Computed values

formula	space group	case	theory	remark	E(ε) − E(0) [meV atom⁻¹]
AgCu11Al4	P-4m2	+1.5% isotropic strain within the (001) plane	DFT-PBE	doubtful	2.122